rhombohedral perovskite LaAlO$_{3}$, B$_{\mathrm{La}}$, growth conditions chosen to minimise the dopant's formation energy, chemical potentials of -5.25 eV (B) and -8.14 eV (La) referenced to the elements | r2SCAN with HSE06 band edges (remark: not checked against measurements) | ΔE$_{f}$(q = -1) with the Fermi energy at the VBM 8.32 eV | ΔE$_{f}$(q = -2) with the Fermi energy at the VBM 13.10 eV
HfO$_{2}$ [Pca2$_{1}$], C$_{\mathrm{O}}$–Vac$_{\mathrm{O}}$ center, charge +1, spin 1/2, on the O site with 4 Hf at a mean 2.18 Å and the O site with 4 Hf at a mean 2.18 Å, about C1 symmetry, nucleus: Hf with 6 O at 2.06 to 2.25 Å and 1 C at 2.32 Å, 2.32 Å from the atom with the most spin | r2SCAN on HSE06 geometries (remark: this charge is never the stable one; the electron may be partly the host's own) | site spin magnetisation (Voronoi-cell integration) 0.042 electrons
amorphous In-Ga-Zn-O (In:Ga:Zn = 10:1:1), Ga atom (bonded to 4 O at 1.84 to 1.89 Å), defect-free, melt-quenched sample 5 | r2SCAN with semicore states (remark: such values missed their lab check; a learned potential made the glass) | ⁷¹Ga C_Q -16.4 MHz
P on Si's site with added H near the interface of HfO2/SiO2 on Si0.75Ge0.25(001) strained to Si, 2.1 Å into the Si0.75Ge0.25 from interface 1, the upper (001) face of Si0.75Ge0.25 against SiO2 | HISS (remark: one site in one model; includes a wider rearrangement of the stack; its depth differs with its charge; not checked against measurements) | energy released on binding a free H atom, with the defect in charge state +1 both before and after 1.81 eV
the gas-phase protolysis Sc(MeCp)3 + N2H4 → Sc(NH2NH)(MeCp)2 + MeCpH, MeCpH: 1-methylcyclopentadiene | transition-state theory with Eckart tunneling on PW6B95-D3(BJ)//ωB97X-D3(BJ) (remark: the same calculation in ωB97M-V missed its lab check on rates) | log10 of the high-pressure-limit rate constant (cm³ molecule⁻¹ s⁻¹) at 100 °C -18.9 | log10 of the high-pressure-limit rate constant (cm³ molecule⁻¹ s⁻¹) at 200 °C -18.1 | log10 of the high-pressure-limit rate constant (cm³ molecule⁻¹ s⁻¹) at 300 °C -17.6 | log10 of the high-pressure-limit rate constant (cm³ molecule⁻¹ s⁻¹) at 400 °C -17.1
aqueous conversion of [Ti(C2O4)2(OH)(H2O)]⁻ (distorted octahedral, singlet, ligand bound by 4 carboxyl O) to [Ti(C2O4)2(OH)(H2O)2]⁻ (pentagonal bipyramidal, singlet, ligand bound by 4 carboxyl O), balanced by liquid water; ligand, in any protonation state: oxalate | ωB97M-V/SMD//B3LYP-D4 with no outer waters (remark: not checked against measurements) | standard free energy change ΔG° at 25 °C 21.9 kJ/mol
the gas-phase protolysis Rh(C2H4)2Cp + HBr → Rh(C2H4)2Br + CpH | ωB97M-V//ωB97X-D3(BJ) (remark: this method missed its lab check on activation energies) | activation enthalpy at 298 K relative to the separated reactants on the singlet surface 81.1 kJ/mol
bare (110)-oriented tungsten surface, Si atom (bonded to N and 3 C) of intact adsorbed trimethyl(pyrrolidino)silane, surface coverage 0.88 nm⁻² | r2SCAN ΔSCF on r2SCAN+rVV10 geometries (remark: not checked against measurements; the hole is probably overscreened in this small cell) | core-level Si 2p3/2 binding-energy shift (relative to Si bonded to N and 3 C in gaseous SiMe3(NC4H8), after adding the adsorbate-free surface's work function) 0.48 eV | final-state (screening) part of the Si 2p3/2 shift (relative to Si bonded to N and 3 C in gaseous SiMe3(NC4H8), after adding the adsorbate-free surface's work function) -1.72 eV
gaseous Cr(C6H6)(CO)2⁻, anion of: (benzene)dicarbonylchromium | ωB97M-V//ωB97X-D3(BJ) | multiplicity of the most stable spin state 2
gas-phase ligand exchange Mo(CH2CHCH2)Cp(CO)2 + AlI3 → MoCpI(CO)2 + Al(CH2CHCH2)I2 | PBE0-D3(BJ)//ωB97X-D3(BJ) (remark: not checked against measurements) | ΔH$_{TS}$ (298 K, singlet, step 1 of 2, vs. separated reactants) 32.6 kJ/mol
gas-phase dissociative electron attachment e⁻ + TiH(vinyl)3 → TiH(vinyl)2⁻ (rearranged) + C2H3 | ωB97M-V//ωB97X-D3(BJ) (remark: not checked against measurements; unsure, as CCSD(T) disagrees) | thermodynamic threshold energy at 0 K 1.99 eV
low quartz (SiO$_{2}$), Ge$_{\mathrm{Si}}$–Sn$_{\mathrm{Si}}$ center, charge -1, spin 1/2, about C1 symmetry, nucleus: O with 1 Si at 1.59 Å and 1 Sn at 1.97 Å, 1.97 Å from the atom with the most spin | HSE06 (remark: a lower, rearranged state exists) | isotropic ¹⁷O HFCC -38.5 MHz | anisotropic ¹⁷O hyperfine coupling constant b (A∥ = a + 2b) -5.71 MHz | ¹⁷O NQCC -4.64 MHz | quadrupolar asymmetry parameter η$_{Q}$ 0.50 | site spin magnetisation (Voronoi-cell integration) 0.035 electrons | s-projected spin magnetization within the atom's PAW sphere 0.004 electrons
wurtzite GaN, Sc$_{\mathrm{Ga}}$–Vac$_{\mathrm{Ga}}$ center, charge 0, spin 3/2, about Cs symmetry, nucleus: Sc with 4 N at 1.99 to 2.11 Å, part of the defect, 4.63 Å from the atom with the most spin | DD-PBE0 on HSE06 geometries (remark: not checked against measurements; the sign means little, as η is near 1) | eQV_zz/h at the ⁴⁵Sc nucleus 12.9 MHz
ordered AlSb$_{0.125}$As$_{0.875}$ [F$\bar{4}$3m], K$_{\mathrm{Al}}$, ordered alloy, 16e site, 4 As neighbours at a mean 2.48 Å, pure elements as reservoirs | r2SCAN with HSE06 band edges + a polaron self-interaction correction (remark: not converged with the cell's size; not checked against measurements) | formation energy for E$_{F}$ in the middle of the band gap 3.09 eV | ground-state defect charge for E$_{F}$ − E$_{V}$ = E$_{g}$/2 -1 e
zinc-blende GaP [F-43m], N on P's site next to Si on Ga's site, in its lowest form at each charge | r2SCAN (remark: the pair may not be bound; not checked against measurements) | lowest principal value of the force dipole tensor at defect charge q = +1, Fermi level at the top of the valence band (positive when it dilates the crystal) -14.7 eV | elastic dipole P$_{mid}$ (intermediate eigenvalue, positive for outward expansion of the crystal), charge +1, E$_{F}$ = VBM -12.9 eV | largest principal value of the elastic dipole tensor in charge state +1 with the Fermi level at the VBM (positive for lattice expansion) -12.9 eV
AlN [P63mc], Ni on Al's site at the threading edge (a-type) dislocation, Burgers vector 1/3⟨11-20⟩, line along [0001], glide plane (1-100), core structure: 4 ring, one defect per 10.0 Å of line | r2SCAN | shortest bond length of Ni at the dislocation core in the -1 charge state 1.89 Å | q_Löwdin(Ni) at the dislocation core, defect charge q = -1 1.13 e | Hirshfeld-projected atomic moment of nickel at the dislocation core for defect charge -1 1.49 Bohr magnetons | core-centre distance of the minimum-energy site, charge -1 2.8 Å | Voronoi excess volume, before segregation, of its most favourable core site at charge -1 12.4 %